DFT results

[GAM] Ag2CuSnSe4 (space group I-4), (100) surface, 11.7 Å film: ionization potential (IP) = 4.99 eV
[GGA-PBEsol] rhombohedral BiAlO3 (space group R3c), Zr substituting for Al, 1 in 8: substitution energy = 0.61 eV
[r²SCAN] Ba3Cu2O5 (barium copper oxide), (010) surface slab, around 8 Å in thickness, indices relative to the ordered structure's axes, outermost Ba exchanged for Ca: electron affinity (EA) = 3.36 eV
[MS-PBEl] tetragonal Li2SnF6 (lithium tin fluoride) (space group P42/mnm), (001) facet, 13.8 Å thick (remark: doubtful: it includes the strain energy of another functional's geometry): surface energy = 0.18 J/m²
[HSE06+D3(BJ)] TaCl4 (space group C2/m): computed largest spacing between adjacent energy levels near the Fermi level = 2.163 eV, computed electronic gap between occupied and empty levels = 2.163 eV
[MACE-MPA-0 (machine-learned potential)] tetragonal Mn-Rh-In compound MnRh5In4 (space group P4/mmm) (remark: without LO-TO splitting): highest-frequency Γ mode without LO–TO splitting = 211 1/cm
[HSE] monoclinic BaSe3 (barium selenide) (space group Pc), neutral selenium vacancy defect (site 1 of 3), 32-atom cell, Se-rich growth conditions (remark: doubtful: it includes the strain energy of another functional's geometry): formation energy = 0.35 eV
[HSE] rhombohedral Li-Cu compound LiCu3 (space group R-3m): bulk modulus = 84 GPa